DFT results

At the r2SCAN+rVV10 level, Cr3Se4 (P-3m1) shows a plasma frequency of 1.49 eV, an rms electron group velocity at E_F of 2.27 ×10⁵ m/s, an interconnect figure of merit ρλ of 55.6 ×10⁻¹⁶ Ω m², a ħω_p,min of 1.02 eV, a maximum Drude plasma frequency of 1.68 eV and a resistivity scaling figure of merit ρλ for the best axis of 45.1 ×10⁻¹⁶ Ω m².
At the r2SCAN level, YCu6O8Cl (Fm-3m) shows a plasma frequency of 1.34 eV, an rms electron group velocity at E_F of 2.79 ×10⁵ m/s, an interconnect figure of merit ρλ of 78.0 ×10⁻¹⁶ Ω m² and a spin polarization of the current of 100 %.
According to r2SCAN, Cu15Zn4Ge (P4/mmm) has a plasma frequency of 7.40 eV, an rms electron group velocity at E_F of 9.39 ×10⁵ m/s, an interconnect figure of merit ρλ of 8.73 ×10⁻¹⁶ Ω m², a ħω_p,min of 7.07 eV, a maximum Drude plasma frequency of 7.56 eV and a resistivity scaling figure of merit ρλ for the best axis of 8.34 ×10⁻¹⁶ Ω m².
According to r2SCAN, MnFe5Pt6 (Cmmm) has a plasma frequency of 3.82 eV, an rms electron group velocity at E_F of 4.01 ×10⁵ m/s, an interconnect figure of merit ρλ of 14.8 ×10⁻¹⁶ Ω m², a ħω_p,min of 3.71 eV, a maximum Drude plasma frequency of 4.03 eV and a resistivity scaling figure of merit ρλ for the best axis of 14.2 ×10⁻¹⁶ Ω m².
According to r2SCAN, Ca2Pd5Zn2Bi (P4/mbm) has a plasma frequency of 3.17 eV, an rms electron group velocity at E_F of 5.87 ×10⁵ m/s, an interconnect figure of merit ρλ of 31.0 ×10⁻¹⁶ Ω m², a ħω_p,min of 2.61 eV, a maximum Drude plasma frequency of 4.08 eV and a resistivity scaling figure of merit ρλ for the best axis of 20.5 ×10⁻¹⁶ Ω m².
At the r2SCAN level, La2Cu4GaGe3 (P-4m2) shows a plasma frequency of 4.78 eV, an rms electron group velocity at E_F of 6.50 ×10⁵ m/s, an interconnect figure of merit ρλ of 14.6 ×10⁻¹⁶ Ω m², a ħω_p,min of 3.73 eV, a maximum Drude plasma frequency of 5.23 eV and a resistivity scaling figure of merit ρλ for the best axis of 12.4 ×10⁻¹⁶ Ω m².
At the r2SCAN level, CrMnCo4 (C2/m) shows a plasma frequency of 4.15 eV, an rms electron group velocity at E_F of 3.67 ×10⁵ m/s, an interconnect figure of merit ρλ of 12.6 ×10⁻¹⁶ Ω m², a ħω_p,min of 3.37 eV, a maximum Drude plasma frequency of 4.82 eV and a resistivity scaling figure of merit ρλ for the best axis of 11.2 ×10⁻¹⁶ Ω m².
According to r2SCAN, Th3Au2Si4 (C2/m) has a plasma frequency of 2.39 eV, an rms electron group velocity at E_F of 4.24 ×10⁵ m/s, an interconnect figure of merit ρλ of 39.5 ×10⁻¹⁶ Ω m², a ħω_p,min of 2.05 eV, a maximum Drude plasma frequency of 2.89 eV and a resistivity scaling figure of merit ρλ for the best axis of 29.1 ×10⁻¹⁶ Ω m².
At the r2SCAN level, TiSb (Cmcm) shows a plasma frequency of 1.63 eV, an rms electron group velocity at E_F of 1.89 ×10⁵ m/s, an interconnect figure of merit ρλ of 38.5 ×10⁻¹⁶ Ω m², a ħω_p,min of 1.57 eV, a maximum Drude plasma frequency of 1.72 eV and a resistivity scaling figure of merit ρλ for the best axis of 32.7 ×10⁻¹⁶ Ω m².
At the r2SCAN level, LaCuSb (P-6m2) shows a plasma frequency of 3.16 eV, an rms electron group velocity at E_F of 3.60 ×10⁵ m/s, an interconnect figure of merit ρλ of 18.7 ×10⁻¹⁶ Ω m², a ħω_p,min of 2.83 eV, a maximum Drude plasma frequency of 3.31 eV and a resistivity scaling figure of merit ρλ for the best axis of 18.7 ×10⁻¹⁶ Ω m².
According to r2SCAN, Ru6GaAl5 (Immm) has a plasma frequency of 6.73 eV, an rms electron group velocity at E_F of 5.41 ×10⁵ m/s, an interconnect figure of merit ρλ of 6.57 ×10⁻¹⁶ Ω m², a ħω_p,min of 6.51 eV, a maximum Drude plasma frequency of 7.02 eV and a resistivity scaling figure of merit ρλ for the best axis of 6.24 ×10⁻¹⁶ Ω m².
At the r2SCAN level, CaSc5Se6 (C2/m) shows a plasma frequency of 3.94 eV, an rms electron group velocity at E_F of 4.97 ×10⁵ m/s, an interconnect figure of merit ρλ of 16.8 ×10⁻¹⁶ Ω m², a ħω_p,min of 3.30 eV, a maximum Drude plasma frequency of 4.45 eV and a resistivity scaling figure of merit ρλ for the best axis of 13.4 ×10⁻¹⁶ Ω m².
At the r2SCAN level, Mg3Rh2In7 (C2/c) shows a plasma frequency of 3.25 eV, an rms electron group velocity at E_F of 5.43 ×10⁵ m/s, an interconnect figure of merit ρλ of 26.9 ×10⁻¹⁶ Ω m², a ħω_p,min of 2.79 eV, a maximum Drude plasma frequency of 3.61 eV and a resistivity scaling figure of merit ρλ for the best axis of 23.0 ×10⁻¹⁶ Ω m².
At the r2SCAN level, Mo5CrGa2 (P-4m2) shows a plasma frequency of 3.71 eV, an rms electron group velocity at E_F of 4.13 ×10⁵ m/s, an interconnect figure of merit ρλ of 15.4 ×10⁻¹⁶ Ω m², a ħω_p,min of 3.56 eV, a maximum Drude plasma frequency of 3.78 eV and a resistivity scaling figure of merit ρλ for the best axis of 14.6 ×10⁻¹⁶ Ω m².
At the r2SCAN level, Hf3Co4Zn (R-3m) shows a plasma frequency of 3.57 eV, an rms electron group velocity at E_F of 4.63 ×10⁵ m/s, an interconnect figure of merit ρλ of 18.8 ×10⁻¹⁶ Ω m², a ħω_p,min of 3.56 eV, a maximum Drude plasma frequency of 3.58 eV and a resistivity scaling figure of merit ρλ for the best axis of 18.7 ×10⁻¹⁶ Ω m².
According to r2SCAN, Mn4Rh5Zn (P4/mmm) has a plasma frequency of 4.06 eV, an rms electron group velocity at E_F of 3.58 ×10⁵ m/s, an interconnect figure of merit ρλ of 12.7 ×10⁻¹⁶ Ω m², a ħω_p,min of 1.47 eV, a maximum Drude plasma frequency of 4.86 eV and a resistivity scaling figure of merit ρλ for the best axis of 8.87 ×10⁻¹⁶ Ω m².
At the r2SCAN level, HfZrFeIr (F-43m) shows a plasma frequency of 3.93 eV, an rms electron group velocity at E_F of 5.05 ×10⁵ m/s, an interconnect figure of merit ρλ of 16.8 ×10⁻¹⁶ Ω m² and a spin polarization of the current of 73 %.
According to r2SCAN+rVV10, Pt2TeSe (R3m) has a plasma frequency of 5.93 eV, an rms electron group velocity at E_F of 7.73 ×10⁵ m/s, an interconnect figure of merit ρλ of 11.2 ×10⁻¹⁶ Ω m², a ħω_p,min of 4.72 eV, a maximum Drude plasma frequency of 6.45 eV and a resistivity scaling figure of merit ρλ for the best axis of 9.59 ×10⁻¹⁶ Ω m².
At the r2SCAN level, Ni3AgZn4 (R-3m) shows a plasma frequency of 6.31 eV, an rms electron group velocity at E_F of 6.45 ×10⁵ m/s, an interconnect figure of merit ρλ of 8.28 ×10⁻¹⁶ Ω m², a ħω_p,min of 6.21 eV, a maximum Drude plasma frequency of 6.36 eV and a resistivity scaling figure of merit ρλ for the best axis of 8.12 ×10⁻¹⁶ Ω m².
At the r2SCAN level, CoAl4 (Cmmm) shows a plasma frequency of 4.68 eV, an rms electron group velocity at E_F of 7.83 ×10⁵ m/s, an interconnect figure of merit ρλ of 18.5 ×10⁻¹⁶ Ω m², a ħω_p,min of 3.62 eV, a maximum Drude plasma frequency of 5.84 eV and a resistivity scaling figure of merit ρλ for the best axis of 13.2 ×10⁻¹⁶ Ω m².
According to r2SCAN, Cu11Al9 (C2/m) has a plasma frequency of 6.30 eV, an rms electron group velocity at E_F of 9.75 ×10⁵ m/s, an interconnect figure of merit ρλ of 12.5 ×10⁻¹⁶ Ω m², a ħω_p,min of 5.45 eV, a maximum Drude plasma frequency of 7.15 eV and a resistivity scaling figure of merit ρλ for the best axis of 9.79 ×10⁻¹⁶ Ω m².
At the r2SCAN level, LaNi2GaGe (P4/nmm) shows a plasma frequency of 4.32 eV, an rms electron group velocity at E_F of 3.97 ×10⁵ m/s, an interconnect figure of merit ρλ of 11.0 ×10⁻¹⁶ Ω m², a ħω_p,min of 3.36 eV, a maximum Drude plasma frequency of 4.73 eV and a resistivity scaling figure of merit ρλ for the best axis of 9.03 ×10⁻¹⁶ Ω m².
According to r2SCAN, Y2Ni2Sn (P4/mbm) has a plasma frequency of 3.89 eV, an rms electron group velocity at E_F of 4.72 ×10⁵ m/s, an interconnect figure of merit ρλ of 16.5 ×10⁻¹⁶ Ω m², a ħω_p,min of 3.02 eV, a maximum Drude plasma frequency of 5.21 eV and a resistivity scaling figure of merit ρλ for the best axis of 10.4 ×10⁻¹⁶ Ω m².
At the r2SCAN level, LaAu8Ga4 (I4/mmm) shows a plasma frequency of 5.29 eV, an rms electron group velocity at E_F of 7.76 ×10⁵ m/s, an interconnect figure of merit ρλ of 14.6 ×10⁻¹⁶ Ω m², a ħω_p,min of 4.87 eV, a maximum Drude plasma frequency of 6.04 eV and a resistivity scaling figure of merit ρλ for the best axis of 11.3 ×10⁻¹⁶ Ω m².